Calculated properties

Q: What does PBEsol give for Y2CoCrO6 in R-3?
A: The volume is 10.3 Å³/atom.